Calculated properties

orthorhombic Au4BrClK2Rb4 in Imm2, no. 44 | mBEEF | hole mass (harmonic mean over directions): 0.386 m_e | energy of mixing from Rb6Au4BrCl and K6Au4BrCl in the I4/mmm structure: 4.495 meV/atom
tetragonal LaO4Sb in I41/a, no. 88 | DFT-r2SCAN (remark: doubtful) | hole mass (harmonic mean over directions): 4.017 m_e
rhombohedral Bi6O8S in R-3, no. 148 | optPBE-vdW | hole mass (harmonic mean over directions): 1.819 m_e
CaS2 in Immm | DFT-r2SCAN | hole mass (harmonic mean over directions): 0.513 m_e
Sr2CdO3 in Immm | DFT (LDA) (remark: doubtful) | hole mass (harmonic mean over directions): 1.118 m_e
Rb2SnMg2Te4 in C2/m | DFT (LDA) (remark: doubtful) | hole mass (harmonic mean over directions): 0.677 m_e
rhombohedral AlNaS2 in R-3m, no. 166 | DFT-PBEsol | hole mass (harmonic mean over directions): 0.745 m_e | shear modulus (Hill average): 41.71 GPa | Young's modulus (Hill average): 102.7 GPa | elastic constant C11: 141.3 GPa | elastic constant C12: 41.12 GPa
Pb2ZnSeS2 in C2/c | vdW-DF-cx | hole mass (harmonic mean over directions): 0.374 m_e
orthorhombic Pb4SnTe5 in Immm, no. 71 | DFT-r2SCAN (remark: doubtful) | hole mass (harmonic mean over directions): 0.097 m_e
rhombohedral ordered PbS0.2Te0.8 in R3m, no. 160 | DFT-r2SCAN | hole mass (harmonic mean over directions): 0.797 m_e
ScGaAl2N4 in Pmm2 | vdW-DF2 (remark: doubtful) | hole mass (harmonic mean over directions): 0.961 m_e
tetragonal ordered AlSb0.5As0.5 in P-4m2, no. 115, 1 + 1 superlattice | DFT (LDA) | hole mass (harmonic mean over directions): 0.185 m_e
Li2YSbTe2Se2 in P2/m | rMGGAC | hole mass (harmonic mean over directions): 0.293 m_e
orthorhombic MgSe3TeZn3 in Pmm2, no. 25 | DFT-PBEsol | hole mass (harmonic mean over directions): 0.271 m_e | shear modulus (Hill average): 22.91 GPa | Young's modulus (Hill average): 60.47 GPa | Poisson's ratio (Hill average): 0.320 | longitudinal speed of sound in a polycrystal: 4.191 km/s
tetragonal KLiO4S in I-4, no. 82 | PBEsol+D3 (remark: doubtful) | hole mass (harmonic mean over directions): 9.033 m_e
cubic F6InMgTlZn in F-43m, no. 216 | DFT (LDA) (remark: doubtful) | hole mass (harmonic mean over directions): 1.131 m_e
orthorhombic H2ILi in Pmmn, no. 59 | DFT-r2SCAN (remark: doubtful) | hole mass (harmonic mean over directions): 0.757 m_e
orthorhombic CsF5RbSb in Amm2, no. 38 | BEEF-vdW (remark: doubtful) | hole mass (harmonic mean over directions): 8.995 m_e
cubic HgKRbTe in F-43m, no. 216 | rMS-RPBEl | hole mass (harmonic mean over directions): 0.864 m_e
rhombohedral CaMgSe2 in R3m, no. 160 | DFT-PBEsol | hole mass (harmonic mean over directions): 0.369 m_e | shear modulus (Hill average): 32.33 GPa | Young's modulus (Hill average): 81.52 GPa | elastic constant C11: 98.14 GPa | elastic constant C12: 38.25 GPa
orthorhombic AlInN4Sc2 in Cmmm, no. 65 | DFT (LDA) | hole mass (harmonic mean over directions): 0.303 m_e | shear modulus (Hill average): 153.1 GPa | Young's modulus (Hill average): 373.8 GPa | Poisson's ratio (Hill average): 0.221 | longitudinal speed of sound in a polycrystal: 8.693 km/s
trigonal BiBr6CsMg in P312, no. 149 | DFT-r2SCAN (remark: doubtful) | hole mass (harmonic mean over directions): 7.283 m_e
CsY2TlSe4 in P-6m2 | TPSS | hole mass (harmonic mean over directions): 0.696 m_e
tetragonal BrCs2HfI5 in I4mm, no. 107 | DFT-r2SCAN (remark: doubtful) | hole mass (harmonic mean over directions): 0.868 m_e